Calculated properties

formula	space group	theory	mean distance from the Te site to its 3 nearest neighbours [Å]
Pt₂HfTe₆	C2/m, no. 12	PBE+D3(BJ)	2.767